Computed values

Q: What does DD-RSH-CAM give for ZrP2O6Cl2 [P-3m1]?
A: The calculated band gap is 7.54 eV.

Q: What does PBEsol give for MnRh5Co2 [I4/mmm]?
A: The bulk modulus B0 is 243 GPa.

Task: estimate the r²SCAN+rVV10 result for Nb3CN2 [Immm] (under +1.5% shear between [010] and [001]).
Answer: calculated band gap 0.00 eV

Q: What does LDA (VWN) give for ZnFe2Si [P4/mmm] (under uniaxial strain of +3% in the [001] direction)?
A: The net spin moment is 0.33 μ_B/atom.

Q: What does PET-OMAD-S (machine-learned potential) give for Al5N3As2 [R3m]?
A: The enthalpy of formation is -0.73 eV/atom.

Q: What does HSE12 give for ZnPt5Fe2 [I4/mmm] ((110)-layered antiferromagnetic order)?
A: The net spin moment is 0.00 μ_B/atom.

Task: estimate the rVV10 result for Fe2Ni9Pb [P4/mmm].
Answer: enthalpy of formation 0.03 eV/atom

Task: estimate the HSEsol result for SnAu5Mg [P4/mmm].
Answer: calculated band gap 0.00 eV

Task: estimate the r²SCAN+rVV10 result for NiNbSi3 [Cmmm] (under uniaxial strain of -1.6% in the [001] direction).
Answer: electronic density of states near the Fermi level (within about 0.2 eV) 0.479 states/eV per atom, strain energy Es 2.364 meV/atom and uniaxial stress (tension positive) -3.276 GPa

Task: estimate the PBEsol result for MnK2CsS4 [I-42m].
Answer: largest atomic spin magnetic moment 1.634 μB

Q: What does HSE06 give for TiUCsTe5 [Pmma] (ε_biax = +2.4% in the (001) plane, all other strains zero)?
A: The calculated band gap is 0.00 eV.

Task: estimate the PBEsol result for Ru5MoTaW [Cm].
Answer: enthalpy of formation -0.08 eV/atom

Q: What does r2SCAN give for SnCd2S3 [C2/c]?
A: The atomic volume is 21.7 Å^3/atom.

Q: What does r²SCAN+D3(BJ) give for COTe [R3m] (at 0.5 GPa)?
A: The calculated Eg^dir is 3.185 eV.

Q: What does GFN1-xTB (tight binding) give for Zr2WS4Se2 [P-6m2] (remark: doubtful: it relaxed to a cell whose proportions differ from the given one's by over 8%)?
A: The electronic density of states near the Fermi level (within about 0.2 eV) is 0.896 states/eV per atom.

Q: What does PBEsol give for AuGeSb [F-43m] (under uniaxial strain of +3% in the [110] direction)?
A: The reflectivity at 589 nm is 67.50 %, the n at 589 nm is 2.842, the extinction coefficient at 589 nm is 4.497, the n at 193 nm is 0.782 and the extinction coefficient at 193 nm is 2.258.

Task: estimate the GLLB-SC result for Cd2MgS2Se [Imm2].
Answer: calculated band gap 3.05 eV

Task: estimate the G0W0+BSE result for ScNbO4 [Cmmm] (+1.6% uniaxial strain along [100], other dimensions held).
Answer: ground-state direct-exciton binding energy 0.580 eV and n_BSE(589 nm) 2.393

Task: estimate the r²SCAN+SOC result for Ti2VSi2C5 [P3m1].
Answer: net spin moment 0.09 μ_B/atom

Task: estimate the r2SCAN result for HfLiScSe4 [Imma].
Answer: effective mass of electrons 0.43 m_e

Q: What does rVV10 give for C2N4O4S3 [C2/c] (-1% equibiaxial strain in (001))?
A: The harmonic mean of the directional hole effective masses is 3.806 m_e, the strain energy Es is 0.304 meV/atom and the mean in-plane stress σ∥ (positive = tensile) is -0.338 GPa.

Task: estimate the DSH result for C16H4F10N4 [P-1] (at 4 GPa).
Answer: calculated Eg^dir 4.791 eV

Task: estimate the PBEsol result for Ir4Cu3 [I4/mmm].
Answer: atomic volume 13.1 Å^3/atom

Q: What does r2SCAN give for Cu2ZnSnS4 [Ama2]?
A: The electronic density of states near the Fermi level (within about 0.4 eV) is 0.275 states/eV per atom and the ΔE relative to the I-4 configuration is 92.08 meV/atom.